Computed values

Al on Hf's site next to Zr on Hf's site in monoclinic HfO2 (P21/c) (charge 0, spin 1/2, about C1 symmetry, nucleus: O with 3 Hf at 2.02 to 2.16 Å, 2.93 Å from the atom with the most spin) was studied in HSE06 hybrid DFT (remark: a lower, rearranged state exists), where its principal component of A(¹⁷O) with the smallest absolute value equals 0.23 MHz, its intermediate-magnitude principal value of the ¹⁷O hyperfine tensor equals 0.50 MHz, its largest-magnitude principal value of the ¹⁷O hyperfine tensor equals -12.2 MHz and its core-polarization contribution to the ¹⁷O isotropic hyperfine coupling constant equals 3.38 MHz. Within HISS, interstitial H in the Si$_2$N$_2$O/Si(001) interface region (0.5 Å on the Si side of interface 1, coordinated by 1 Si at charge +1 and by 1 Si at charge -1) (remark: one site in one model; a metastable level in HSE06; includes a wider rearrangement of the stack; the same calculation in HSE06 missed its lab check) is found to have a thermodynamic transition level ε(+1/0) relative to the Si valence band maximum of 1.26 eV. Within HSE06 hybrid DFT, Y,H-codoped t-HfO$_2$ (P42/nmc) with 3.12% Y on the cation sublattice and 1.56% H on the anion sublattice (fully relaxed, single Hf$_{31}$YO$_{63}$H SQS) (remark: not checked against measurements; the tetragonal cell is distorted, and is tetragonal only on average) is found to have a shortest lattice parameter of the pseudocubic cell of 5.078 Å, a middle pseudocubic lattice parameter of 5.085 Å and a largest pseudocubic lattice parameter of 5.226 Å. The Zn vacancy (V$_\text{Zn}$) in zinc-blende ZnS (F-43m) (net magnetization 0 μB (q = 0), 1 μB (q = -1)) was studied in r2SCAN meta-GGA (remark: the spin is unsure; one charge is never the lowest (negative U); one vibration describes it poorly; less sure for a partly filled level; such barriers missed their lab check, and real ones can be far lower), where its E$_b$,n (classical, CC diagram, q = 0 before capture) equals 0.00 eV.